Simulation summary

We ran r2SCAN+U+rVV10 on cesium hexachlorotungstate(V) [C2/c] and found that its mean Bader basin volume (Cs) is 35.5 Å³, its mean Bader basin volume (W) is 11.6 Å³ and its mean Bader basin volume (Cl) is 29.3 Å³.
When BaPd3As [P4/nmm] is calculated with r2SCAN, the mean Bader basin volume (Ba) is 23.9 Å³, the mean Bader basin volume (Pd) is 20.4 Å³ and the mean Bader basin volume (As) is 18.7 Å³.